First-principles data

Q: What does rev-vdW-DF2 give for PH* + * → H* + P* on Al/Rh-terminated RhAl(110), with * a surface site (remark: this method missed its lab check)?
A: The activation barrier relative to the adsorbed reactant is 0.25 eV.

Q: What does RPBE//rev-vdW-DF2 give for MoO2F* dissociation to MoOF* + O* at the (111) surface of molybdenum?
A: The activation barrier relative to the adsorbed reactant is 0.71 eV.

Q: What does RPBE//rev-vdW-DF2 give for the reaction cyclo[C(CH2CH3)(O)CHCHCHCHCH]* → PhEt* + O* on Ru(0001) (PhEt: ethylbenzene)?
A: The activation barrier relative to the adsorbed reactant is 0.44 eV.

Q: What does optB88-vdW//rev-vdW-DF2 give for MoO(NH2)* dissociation to MoO(NH)* and H* on the Mo/N termination of β-Mo2N(001) (remark: the same calculation in rev-vdW-DF2 missed its lab check; the program warned about an electronic state)?
A: The activation barrier relative to the adsorbed reactant is 1.18 eV.

Q: What does r2SCAN+rVV10//rev-vdW-DF2 give for the fragmentation of adsorbed W(C6H6)2 into W(C6H6) and C6H6 adspecies on Si-terminated t-WSi2(112) (remark: the same calculation in rev-vdW-DF2 missed its lab check; the path may rise further; the barrier may be far too high, as the path may not begin at the reactant's lowest pose; only an estimate, as no saddle converged)?
A: The activation barrier relative to the adsorbed reactant is 2.14 eV and the transition-state energy referenced to the vapour-phase reactant is 0.72 eV.

Task: estimate the r2SCAN+rVV10//rev-vdW-DF2 result for the elementary step cyclo[CH2CH2CH2CHCH]* → cyclo[CH2CH2CHCHCH]* + H* on the Cu(111) surface (remark: the same calculation in rev-vdW-DF2 missed its lab check).
Answer: activation barrier relative to the adsorbed reactant 1.10 eV and transition-state energy referenced to the vapour-phase reactant 0.26 eV

Q: What does RPBE//rev-vdW-DF2 give for the reaction CH3CHCH3* → CH3CHCH2* + H* on Si-terminated C54-TiSi2(111)?
A: The activation barrier relative to the adsorbed reactant is 1.43 eV.

Task: estimate the r2SCAN+rVV10//rev-vdW-DF2 result for the formation of adsorbed 1,5-cyclooctadiene and O* from cyclo[CH(O)CH2CH2CHCHCH2CH2CH]* on Ir(211) (cod: 1,5-cyclooctadiene) (remark: the same calculation in rev-vdW-DF2 missed its lab check).
Answer: activation barrier relative to the adsorbed reactant 0.99 eV